Simulation summary

| formula | system | theory | remark | lower limit of log10 of the uptake rate on Cu(111) over that on fluorinated Al2O3 (150 °C) | lower limit of log10 of the uptake rate on Cu(111) over that on fluorinated Al2O3 (250 °C) | lower limit of log10 of the uptake rate on Cu(111) over that on fluorinated Al2O3 (350 °C) | upper limit of log10 of the uptake rate on Cu(111) over that on fluorinated Al2O3 (150 °C) | upper limit of log10 of the uptake rate on Cu(111) over that on fluorinated Al2O3 (250 °C) | upper limit of log10 of the uptake rate on Cu(111) over that on fluorinated Al2O3 (350 °C) |
|---|---|---|---|---|---|---|---|---|---|
| bare Cu(111) versus amorphous Al2O3 with 7.2 F per nm² | initial uptake of HfCl4 with no inhibitor, gas-phase precursor at a pressure of 10 Pa | transition-state theory on r2SCAN+rVV10 (no better than guessing on published processes) | this method missed its lab check on sticking probabilities; first steps on ideal surfaces, not a film's selectivity; one patch of a glass that a learned potential made; the limits are for a further step that takes 1 s or no time; the slab has a lower form; this approach missed its lab check on selectivity | -3.0 | -4.8 | -7.2 | 0.0 | 0.7 | 3.4 |